We ran MACE-MPA-0 (machine-learned potential) on TiSi (space group No. 65) (initial space group Amm2) and found that its relative energy vs. the Cmmm polymorph is 0.00 meV/atom.
When Mg₃ZnO₄ (space group No. 221) is calculated with rigid-ion Morse (force field), the relative energy vs. the Cmmm polymorph is 1.14 meV/atom.